Calculated properties

DFT-PBEsol gives SrLa<sub>2</sub>S<sub>2</sub>F<sub>4</sub> (No. 139) a conduction-band effective mass of 0.53 m0.

DFT-r2SCAN predicts that Na2ZnSnSe4 (I-42m) (remark: doubtful) has a conduction-band effective mass of 0.47 m0.

DFT-PBEsol predicts that RhC<sub>6</sub>N<sub>6</sub>H<sub>3</sub> (No. 162) has a conduction-band effective mass of 2.02 m0.

DFT-r2SCAN gives MgGa<sub>2</sub>O<sub>4</sub> (No. 62) a conduction-band effective mass of 0.28 m0.